DFT results

r²SCAN run on Mg3AgIn12 [P4/mmm, no. 123], neutral point defect V_Mg (site 1 of 2), 32-atom cell finished: mean radial shift ⟨Δr⟩ of the defect's first neighbours (negative if inward) = -0.052 angstrom, greatest distance moved by any host atom = 0.105 angstrom
r2SCAN+rVV10 run on TaMo3Se6Te2 [P-6m2, no. 187], point defect W_Mo (site 1 of 2), 1 in 12 (remark: doubtful: the cells may differ in a second way, such as a distortion that only some of them made, so their differences needn't come from the stated change) finished: density of states N(E) averaged over approximately EF ± 0.4 eV = 0.207 states/eV per atom
r²SCAN run on Zr2AuAl2 [P4/mbm, no. 127], (100)-oriented surface, 13.1 Å film finished: work function Φ = 3.78 eV
PET-OMat-S (machine-learned potential) run on HfTi6Sn4 [R-3m, no. 166], (10-11)-oriented surface, 4.8 Å film finished: surface energy σ = 1.36 J/m2
r²SCAN run on Tl2MnSiSe4 [I-42m, no. 121], neutral point defect V_Si, 32-atom cell (remark: not the ground state) finished: mean radial shift ⟨Δr⟩ of the defect's first neighbours (negative if inward) = 0.232 angstrom, greatest distance moved by any host atom = 0.543 angstrom
HSE06+D3(BJ) run on orthorhombic silicon disulfide, point defect Li_Si, 1 in 12 (remark: doubtful: it includes the strain energy of another functional's geometry) finished: substitutional energy = 2.22 eV
r2SCAN+D3(BJ) run on calcium diselenite [C2/c, no. 15], (001)-oriented surface, 13.4 Å film finished: theoretical bandgap energy = 3.72 eV
r2SCAN+rVV10 run on Nb3TeCl7 [P-3m1, no. 164], 2D slab, 2 layers (remark: doubtful: the result may have an error that comes from the set-up or the analysis) finished: CBM effective mass = 2.19 m_e
HSE run on Ti3PtC2 [P63/mmc], B substituting for C, 1 in 16 finished: density of states N(E) averaged over approximately EF ± 0.4 eV = 0.391 states/eV per atom
HSE run on paratellurite (tellurium dioxide), (100)-oriented surface, 7.3 Å film finished: theoretical bandgap energy = 4.25 eV; vs observed: bulk TeO2 (α, P41212): optical gap 3.75 eV
HSE run on Ag2CdSnS4 [I-42m], Bi substituting for Sn, 1 in 4 finished: theoretical largest energy gap near the Fermi level = 0.823 eV, theoretical highest occupied to lowest unoccupied eigenvalue gap = 0.000 eV
DD-RSH-CAM run on high-pressure clinoenstatite (magnesium metasilicate), point defect Ag_Si, 1 in 8 finished: theoretical highest occupied to lowest unoccupied eigenvalue gap = 4.452 eV, net spin magnetisation per cell = 1 Bohr magnetons, largest atomic spin magnetic moment = 0.932 Bohr magnetons
r2SCAN+D3(BJ) run on In2Ga2SSe3 [Pm, no. 6], 2D slab, 2 layers finished: harmonic average of the effective mass of holes over crystal directions = 3.086 m_e
HSE run on PtPS [P213], (001) surface, 11.6 Å film finished: theoretical smallest direct gap = 0.607 eV
r²SCAN run on Mg3MoN4 [Pmn21], As substituting for N (site 3 of 3), 1 in 16 finished: length of lattice vector a = 6.838 angstrom, length of lattice vector b = 5.911 angstrom, unit cell dimension c = 5.289 angstrom, ⟨dNN⟩ (dopant site, 4-fold coordination) = 2.452 angstrom, relative change in volume per atom = 4.771 %
HSE run on Ca6S5 [C2/m, no. 12], (010)-oriented surface, 11.9 Å film finished: theoretical bandgap energy = 1.46 eV
r²SCAN run on In3Al2N5 [Imm2], neutral In vacancy (site 2 of 2), 30-atom cell finished: net spin magnetisation per cell = 3 Bohr magnetons, largest atomic spin magnetic moment = 0.672 Bohr magnetons
HSE run on IrAl6Si2 [P-62m, no. 189], (10-10)-oriented surface, 5.8 Å film finished: density of states N(E) averaged over approximately EF ± 0.2 eV = 0.224 states/eV per atom
r²SCAN run on MgRh4ZnGa2 [P4/mmm, no. 123] finished: density of states N(E) averaged over approximately EF ± 0.4 eV = 0.285 states/eV per atom
PBEsol+DMFT run on Rb2NiCl5 [I4mm, no. 107] finished: theoretical bandgap energy = 0.40 eV
GGA-PBEsol run on Hf2Co2Pt2ZnAl [P-4m2], Li substituting for Zn, 1 in 4 finished: density of states N(E) averaged over approximately EF ± 0.4 eV = 0.574 states/eV per atom, spin polarization around the Fermi energy = -6.26 %, net spin magnetisation per cell = 8.838 Bohr magnetons, largest atomic spin magnetic moment = 1.019 Bohr magnetons
rMS-RPBEl run on Nb2Mo3 [R-3m, no. 166], (11-20)-oriented surface, 9.0 Å film finished: density of states N(E) averaged over approximately EF ± 0.2 eV = 0.751 states/eV per atom
r2SCAN+SOC run on ScHf5N5 [P-1, no. 2], neutral point defect N_i, 33-atom cell finished: density of states N(E) averaged over approximately EF ± 0.4 eV = 0.283 states/eV per atom
GGA-PBEsol run on GaAlAsSb [P-4m2], P substituting for As, 1 in 8 finished: theoretical largest energy gap near the Fermi level = 0.459 eV, theoretical highest occupied to lowest unoccupied eigenvalue gap = 0.459 eV
mBEEF run on Cd2Zn4SeTe5 [P1], Sb substituting for Zn (site 1 of 4), 1 in 8 (remark: doubtful: it includes the strain energy of another functional's geometry) finished: substitutional energy = 2.48 eV
GGA-PBEsol run on calcium oxide, point defect Pt_Ca, 1 in 16 finished: net spin magnetisation per cell = 2 Bohr magnetons, largest atomic spin magnetic moment = 1.203 Bohr magnetons
vdW-DF3-opt1 run on LiIrPb2O6 [R3, no. 146] finished: density of states N(E) averaged over approximately EF ± 0.4 eV = 0.378 states/eV per atom
PET-MAD-S 1.6 (machine-learned potential) run on InGa7P5As3 [Pm, no. 6], point defect Sn_Ga (site 2 of 7), 1 in 28 finished: substitutional energy = 0.98 eV
r²SCAN run on Ta4NbGe3 [I4/mcm, no. 140], (001)-oriented surface, 11.4 Å film finished: surface energy σ = 1.90 J/m2
PET-OMat-S (machine-learned potential) run on RbNaS [P4/nmm, no. 129], point defect Ag_Na, 1 in 8 finished: substitutional energy = 1.36 eV
GGA-PBEsol run on Sr3Zn8Ga3 [P-1, no. 2], neutral point defect V_Zn (8-fold site), 28-atom cell, from the pure elements (remark: doubtful: a label or description may not fit the structure that was computed) finished: defect formation enthalpy ΔHf = 0.94 eV
HSE run on Zn4As7P [P1, no. 1] (remark: doubtful: it includes the strain energy of another functional's geometry) finished: energy of mixing ΔE_mix (reference states: ZnP2 and ZnAs2, both in space group Pna21) = 8.127 meV/atom